{"formula": "Pd₉As", "sg": "C2/m, No. 12", "xc": "PBE", "total magnetic moment per atom [μB/atom]": 0.00}
{"formula": "PrMg2PdPb", "sg": "I4/mmm", "xc": "r²SCAN", "remark": "4f moments left out", "total magnetic moment per atom [μB/atom]": 0.00}
{"formula": "Gd2O2Se", "sg": "I4/mmm", "xc": "r²SCAN", "total magnetic moment per atom [μB/atom]": 0.00}
{"formula": "Cs₂NiSbAs", "sg": "Ama2, No. 40", "xc": "r²SCAN", "total magnetic moment per atom [μB/atom]": 0.00}